ordered In0.25Al0.75As0.5Sb0.5 (space group R3m) was studied in r2SCAN+SOC, where its formation energy from the elements equals -0.36 eV per atom.

Be1 Mg3 S1 Te3 (space group R3m) was studied in DFT-PBEsol, where its formation energy from the elements equals -0.79 eV per atom.

Within r2SCAN+D3(BJ), ordered Sr0.5Ba0.5Br (space group R-3m) (remark: doubtful: it includes the strain energy of another functional's geometry) is found to have a formation energy from the elements of -1.84 eV per atom.

Within MACE-MPA-0+D3(BJ) (machine-learned potential), As1 Bi1 Se3 (space group R3m) is found to have a formation energy from the elements of -0.27 eV per atom.

Within PET-OMAD-S (machine-learned potential), Cu2 Li1 Se4 V1 (space group P-42m) is found to have a formation energy from the elements of -0.62 eV per atom.

Within SevenNet-0 (machine-learned potential), Cd1 Hg5 S4 Te2 (space group P3m1) is found to have a formation energy from the elements of -0.21 eV per atom.

Within r2SCAN+D3(BJ)+SOC, As2 Cu2 Hf1 (space group P-3m1) is found to have a formation energy from the elements of -0.50 eV per atom.

Sr2BaAl (space group P4mm) was studied in SevenNet-0 (machine-learned potential), where its formation energy from the elements equals -0.05 eV per atom.